DFT results

formula	space group	system	functional	result
Rh2SnY	I4/mmm, No. 139	-	r2SCAN	DOS within ~0.4 eV of EF 0.431 states/eV per atom
Cu2SnS3 (dicopper tin trisulfide)	Imm2, No. 44	(010) facet, 11.4 Å slab	PBEsol	DOS within ~0.2 eV of EF 0.039 states/eV per atom
Ga2Y3Zn(10-10) surface	P-3m1, No. 164	4.3 Å slab	PBEsol	surface energy 1.3 J m⁻²
HI2K	I4/mcm, No. 140	-	r2SCAN-L	ΔHf -0.9 eV atom⁻¹
BIr6Zr2	P4/mmm, No. 123	point defect W_Zr, 1 out of 8	PET-MAD-S 1.6 (machine-learned potential)	substitution energy 2.9 eV
Pd3Rh3Sc5Y	Imm2, No. 44	-	r2SCAN	ΔHf -1.0 eV atom⁻¹
Ca2MoO5(100) surface	C2, No. 5	8.6 Å slab	HSEsol	electron affinity 1.9 eV
ordered CaSe0.8Te0.2	I4/m, No. 87	-	r2SCAN	ΔHf -2.2 eV atom⁻¹